| compound | symmetry | system | functional | remark | result |
|---|---|---|---|---|---|
| zinc-blende boron arsenide | - | (110) in-plane biaxial strain of +1% | PET-OMat-S (machine-learned potential) | - | strain-induced change in total energy 2.901 meV/atom; mean biaxial stress (tension positive) 3.220 GPa |
| monoclinic PoTeSe4 | P2/m | sheared by +3.6% between the [100] and [010] axes | PET-MAD-S 1.6+D3(BJ) (machine-learned potential) | - | strain-induced change in total energy 2.553 meV/atom; shearing stress 0.799 GPa |
| rhombohedral Fe3Cd2Si | R-3m | (0001) in-plane biaxial strain of +1.6% | mBEEF | doubtful | strain-induced change in total energy 3.869 meV/atom |
| β-silicon nitride | - | sheared by +2.25% between the [0001] and [11-20] axes | PET-OMAD-S (machine-learned potential) | - | strain-induced change in total energy 1.444 meV/atom; shearing stress 2.074 GPa |
| triclinic RbCsHOCl | P1 | (001) in-plane biaxial strain of -0.75% | PBEsol | - | strain-induced change in total energy 0.318 meV/atom; mean biaxial stress (tension positive) -0.263 GPa |
| rhombohedral BeCd4Te5 | R3m | +2% [0001] uniaxial strain | r2SCAN | - | strain-induced change in total energy 2.545 meV/atom; σ (uniaxial, tension positive) 1.257 GPa |
| orthorhombic MgCaBaTe3 | Cmcm | (100) in-plane biaxial strain of +1.5% | r2SCAN | - | strain-induced change in total energy 2.133 meV/atom; mean biaxial stress (tension positive) 0.632 GPa |
| CuAu-ordered copper indium sulfide | - | (100) in-plane biaxial strain of +3% | LDA | - | strain-induced change in total energy 14.94 meV/atom; mean biaxial stress (tension positive) 4.004 GPa |
| hexagonal Si2CGe | P63mc | (0001) in-plane biaxial strain of -2.25% | PET-OMAD-S (machine-learned potential) | - | strain-induced change in total energy 8.976 meV/atom; mean biaxial stress (tension positive) -4.191 GPa |
| Sr2CN2F2 | P-3m1 | -1% uniaxial strain along [1-100] | WC | - | strain-induced change in total energy 0.389 meV/atom; σ (uniaxial, tension positive) -0.697 GPa |
| Cd2HgSeTe2 | Cm | +3.38% shear strain between [001] and [010] | PET-OMat-S (machine-learned potential) | - | strain-induced change in total energy 2.444 meV/atom; shearing stress 0.675 GPa |
| wurtzite GaP | P63mc | -1.5% biaxial strain in the (11-20) plane | rMS-RPBEl | doubtful: the cell may not be fully relaxed | strain-induced change in total energy 5.357 meV/atom; mean biaxial stress (tension positive) -2.235 GPa |